Crystal, Symmetry, Theory, Result
Co7Ge4, P-6m2, r2SCAN, states at the Fermi level per eV per atom of its element (Co 3d) 0.82; states at the Fermi level per eV per atom of its element (Ge 4s) 0.027; states at the Fermi level per eV per atom of its element (Ge 4p) 0.21
Sr2PdCuN, P4/mmm, r2SCAN, states at the Fermi level per eV per atom of its element (Sr 4d) 0.13; states at the Fermi level per eV per atom of its element (Pd 4d) 0.009; states at the Fermi level per eV per atom of its element (Cu 3d) 0.17; states at the Fermi level per eV per atom of its element (N 2p) 0.31
Ca2Mg3Au2Al, Cm, r2SCAN, states at the Fermi level per eV per atom of its element (Ca 3d) 0.55; states at the Fermi level per eV per atom of its element (Au 5d) 0.056; states at the Fermi level per eV per atom of its element (Al 3p) 0.79
La2SbO2, I4/mmm, r2SCAN, states at the Fermi level per eV per atom of its element (La 5d) 0.062; states at the Fermi level per eV per atom of its element (La 4f) 0.019; states at the Fermi level per eV per atom of its element (Sb 5s) 0.013; states at the Fermi level per eV per atom of its element (Sb 5p) 0.61; states at the Fermi level per eV per atom of its element (O 2p) 0.013
TlAg2MnCl6, P1, r2SCAN+U+rVV10, states at the Fermi level per eV per atom of its element (Tl 6s) 0.008; states at the Fermi level per eV per atom of its element (Tl 6p) 0.004; states at the Fermi level per eV per atom of its element (Ag 4d) 0.36; states at the Fermi level per eV per atom of its element (Mn 3d) 0.040; states at the Fermi level per eV per atom of its element (Cl 3p) 0.18
Sc4Au5In, P4/mmm, r2SCAN, states at the Fermi level per eV per atom of its element (Sc 3d) 0.79; states at the Fermi level per eV per atom of its element (Au 5d) 0.088; states at the Fermi level per eV per atom of its element (In 5s) 0.10; states at the Fermi level per eV per atom of its element (In 5p) 0.39
Ag5Ga3, Pmm2, r2SCAN, states at the Fermi level per eV per atom of its element (Ag 4d) 0.045; states at the Fermi level per eV per atom of its element (Ga 4s) 0.12; states at the Fermi level per eV per atom of its element (Ga 4p) 0.29
Mg2Co6C, Fm-3m, r2SCAN, states at the Fermi level per eV per atom of its element (Co 3d) 0.65; states at the Fermi level per eV per atom of its element (C 2p) 0.39